At the PBEsol level, Bi8O8Te3S (P4/mmm) shows an enthalpy of formation of -0.98 eV per atom.

According to LDA, the (110) Ga2SnTe surface (I-42d) (13.1 Å film) has a theoretical electronic band gap of 0.39 eV.

According to r2SCAN+rVV10, Mo incorporated on the In sublattice (site 1 of 3) in In7Te10 (R32) (1 in 14) (remark: doubtful: a missing or small moment may come from starting with too little spin, or none) has a ΔE_sub of 3.40 eV.

According to r2SCAN, Se incorporated on the O sublattice in Ca4NiO6 (R-3c) (1 in 24) (remark: doubtful: this method may have relaxed the cell to another structure than the given one) has a highest spin magnetic moment among all atomic sites of 0.777 Bohr magnetons.

According to r2SCAN, a substitutional Ag atom in fcc Ir (6.25% Ag) has a density of states within about 0.4 eV of the Fermi energy of 0.911 states/eV per atom.

At the LAK level, Sn incorporated on the Sb sublattice in Sr3SbBr3 (Pm-3m) (1 in 4) shows a total magnetization of the cell of 1 Bohr magnetons and a highest spin magnetic moment among all atomic sites of 0.252 Bohr magnetons.

At the PET-MAD-S 1.6 (machine-learned potential) level, Ta2NbWC3 (R3m) shows a Voigt–Reuss–Hill shear modulus of 109.9 GPa, a Hill-averaged Young's modulus of 289.5 GPa, an elastic tensor component C11 of 447.3 GPa, an elastic tensor component C12 of 146.8 GPa, an elastic tensor component C13 of 183.2 GPa and an elastic tensor component C33 of 449.8 GPa.

According to PBEsol, As substituting for Si (site 1 of 2) in keatite (SiO2) (P43212) (1 in 12) has a ΔE_sub of 6.50 eV.